compound & method & remark & adatom adsorption energy E$_{ads}$ (gas-phase atom as zero, negative if bound) [eV] \\
\hline
individual W ad-atom on W(110) whose topmost layer has one in four atoms replaced by Pb & RPBE & the same calculation in r2SCAN+rVV10 missed its lab check on metal adatoms; the adatom is metastable, as it's lower once it enters or rearranges the surface; the added element's arrangement is assumed & -5.519 \\
a single Ru adatom on Cu(100) with Al in a quarter of its top layer & RPBE & the same calculation in r2SCAN+rVV10 missed its lab check on metal adatoms; the added element's arrangement is assumed & -3.680 \\
one adsorbed rhodium atom on a dimerized Si(100)-(2×1) surface whose dimer atoms each carry a single chlorine atom & GGA-PBEsol & the same calculation in r2SCAN+rVV10 missed its lab check on metal adatoms; the adatom is metastable, as it's lower once it enters or rearranges the surface; it lies within the top layers, so is no ordinary adatom & -5.398 \\
a single Mo adatom on Ta(110) with Ir in a quarter of its top layer & GGA-PBEsol & the same calculation in r2SCAN+rVV10 missed its lab check on metal adatoms; the added element's arrangement is assumed & -5.889 \\
lone Mo adatom on the Pd-alloyed Ru(0001) surface, with Pd in 25% of top-layer sites & RPBE & the same calculation in r2SCAN+rVV10 missed its lab check on metal adatoms; the added element's arrangement is assumed & -4.885 \\
lone Cu adatom on the Ti-alloyed Mo(110) surface, with Ti in 25% of top-layer sites & RPBE & the same calculation in r2SCAN+rVV10 missed its lab check on metal adatoms; the added element's arrangement is assumed & -3.024 \\
single Al self-adatom on Al(111) under 1.5% biaxial tension & r2SCAN+rVV10 & this method missed its lab check on metal adatoms & -2.931 \\
individual Mo atom on the (110) surface of Rh & r2SCAN+rVV10 & this method missed its lab check on metal adatoms; the adatom is metastable, as it's lower once it enters or rearranges the surface; the slab's magnetism may be an artefact & -5.244 \\
individual Mo atom on the (110) surface of Ag & GGA-PBEsol & the same calculation in r2SCAN+rVV10 missed its lab check on metal adatoms; the adatom is metastable, as it's lower once it enters or rearranges the surface & -2.921 \\
individual Mo atom on the (111) surface of Au & GGA-PBEsol & the same calculation in r2SCAN+rVV10 missed its lab check on metal adatoms & -2.915 \\
a single Ni adatom on Ir(111) & RPBE & the same calculation in r2SCAN+rVV10 missed its lab check on metal adatoms; functionals disagree on its spin & -3.512 \\
single Mn adatom on uncoated GaN(10-10) & GGA-PBEsol & the same calculation in r2SCAN+rVV10 missed its lab check on metal adatoms & -2.517 \\
a single Hf adatom on Hf(0001) & GGA-PBEsol & the same calculation in r2SCAN+rVV10 missed its lab check on metal adatoms & -5.564 \\
single Co atom adsorbed on Co(0001) & RPBE & the same calculation in r2SCAN+rVV10 missed its lab check on metal adatoms & -3.358 \\
isolated Cu atom adsorbed on the basal plane of single-layer 1T-PtSe$_2$ & HSE06+D3(BJ)//r2SCAN+rVV10 & the same calculation in r2SCAN+rVV10 missed its lab check on metal adatoms; may depend on the cell and k-mesh & -1.757 \\
single Au adatom on θ-TaN(0001), with a full layer of NH in the places of the next N & RPBE & the same calculation in r2SCAN+rVV10 missed its lab check on metal adatoms; an idealized termination & -0.767 \\
single B adatom on uncoated TiN(100) & r2SCAN+rVV10 & not checked against measurements; the program warned about an electronic state & -4.807 \\